First-principles data

Ti$_2$NiGa (space group P4/mmm) | r2SCAN | avg. Bader charge (Ti): 1.12 e | avg. Bader charge (Ni): -1.28 e | avg. Bader charge (Ga): -0.97 e